Simulation summary

We ran hybrid DFT (HSE06) on monoclinic double perovskite MgLa2HfO6 and found that its computed widest DOS gap near the Fermi level EF is 6.193 eV and its computed electronic gap between occupied and empty levels is 6.193 eV.